r²SCAN run on magnesium carbide MgC₂ (space group P4₂/mnm, no. 136), biaxially strained by +1.6% in the (110) plane, cell otherwise fixed finished: minimum optical phonon frequency ω_min at the Γ point (imaginary modes negative) = -124.5 cm^-1, relative permittivity εr (electronic contribution, averaged over directions) = 3.850, polarization-averaged long-wavelength refractive index = 1.962